{"formula": "In2Al5", "sg": "C2/m", "xc": "DFT (LDA)", "density of states within about 0.2 eV of the Fermi level [states/eV per atom]": 0.396}